Calculated properties

Q: What does DD-RSH-CAM give for a Ba-on-Sb antisite defect in orthorhombic BaSbO(BO₃) [#62]?
A: The transition level ε(3+/0) measured from the VBM is 2.67 eV, the transition level ε(3+/0) measured down from the CBM is 3.41 eV, the transition level ε(0/-) measured from the VBM is 2.73 eV and the transition level ε(0/-) measured down from the CBM is 3.35 eV.

Task: estimate the r2SCAN+rVV10 with HSE06 band edges result for a F-for-Se substitution in orthorhombic Cd₂ZnSe₃ [#44] (on the 2b lattice site at 0, 0.5, 0.72) (remark: further charges may be stable).
Answer: transition level ε(+/-) measured from the VBM 1.66 eV and transition level ε(+/-) measured down from the CBM 0.05 eV

Task: estimate the DD-RSH-CAM result for a Si-for-Al substitution in cubic ordered Ga₀.₂₅Al₀.₇₅Sb [#215].
Answer: transition level ε(+/0) measured from the VBM 1.22 eV and transition level ε(+/0) measured down from the CBM 0.01 eV

Task: estimate the HSE06 result for the H interstitial in orthorhombic dicalcium plumbide (Ca₂Pb) [#62].
Answer: transition level ε(0/-) measured from the VBM 0.00 eV and transition level ε(0/-) measured down from the CBM 0.36 eV

Task: estimate the r2SCAN with HSE06 band edges result for a C-for-O substitution in triclinic KNa₂P₃O₉ [#2] (2i site at (0.15, 0.87, 0.35)).
Answer: transition level ε(2+/+) measured from the VBM 1.10 eV, transition level ε(2+/+) measured down from the CBM 6.06 eV, transition level ε(-/2-) measured from the VBM 5.35 eV and transition level ε(-/2-) measured down from the CBM 1.81 eV

Task: estimate the r2SCAN+rVV10 with HSE06 band edges result for interstitial Er in Cs2NaErCl6 [Fm-3m] (remark: 4f levels left out).
Answer: transition level ε(0/-) measured from the VBM 6.18 eV and transition level ε(0/-) measured down from the CBM 0.54 eV

Task: estimate the r2SCAN with HSE06 band edges result for an Er-for-Hf substitution in orthorhombic-I hafnium oxide [#61] (remark: 4f levels left out).
Answer: transition level ε(0/-) measured from the VBM 0.86 eV and transition level ε(0/-) measured down from the CBM 5.11 eV

Task: estimate the HSE06 result for a Mg-for-Nd substitution in rhombohedral TlNdS₂ [#166] (remark: 4f levels left out).
Answer: transition level ε(0/-) measured from the VBM 0.00 eV and transition level ε(0/-) measured down from the CBM 2.16 eV

Q: What does DD-RSH-CAM give for a Mn-for-Ba substitution in cubic barium fluoride [#225] (remark: further charges may be stable)?
A: The transition level ε(0/2-) measured from the VBM is 10.67 eV, the transition level ε(0/2-) measured down from the CBM is 1.80 eV, the transition level ε(2-/3-) measured from the VBM is 11.72 eV and the transition level ε(2-/3-) measured down from the CBM is 0.74 eV.

Task: estimate the DD-RSH-CAM result for a P-for-S substitution in B3 magnesium sulfide (remark: further charges may be stable).
Answer: transition level ε(3+/+) measured from the VBM 1.58 eV, transition level ε(3+/+) measured down from the CBM 4.02 eV, transition level ε(+/0) measured from the VBM 1.99 eV, transition level ε(+/0) measured down from the CBM 3.61 eV, transition level ε(0/-) measured from the VBM 2.84 eV and transition level ε(0/-) measured down from the CBM 2.76 eV

Task: estimate the r2SCAN+rVV10 with HSE06 band edges result for a Pr-for-Na substitution in antifluorite sodium selenide (remark: further charges may be stable; 4f levels left out).
Answer: transition level ε(2+/+) measured from the VBM 2.10 eV and transition level ε(2+/+) measured down from the CBM 0.94 eV

Q: What does r2SCAN+rVV10 with HSE06 band edges give for a N-for-Te substitution in trigonal Ba₂CaTe₃ [#164] (Wyckoff 2d, x = 1/3, y = 2/3, z = 0.86)?
A: The transition level ε(2+/+) measured from the VBM is 0.57 eV, the transition level ε(2+/+) measured down from the CBM is 1.61 eV, the transition level ε(+/0) measured from the VBM is 0.59 eV, the transition level ε(+/0) measured down from the CBM is 1.59 eV, the transition level ε(0/-) measured from the VBM is 1.03 eV and the transition level ε(0/-) measured down from the CBM is 1.15 eV.